Calculated properties

PbSn2SSe2 (P3m1), substitutional Bi impurity at the Pb site (Bi_Pb), substituted fraction x = 1/4 by AM05 (remark: doubtful: it includes the strain energy of another functional's geometry) → substitution energy 0.90 eV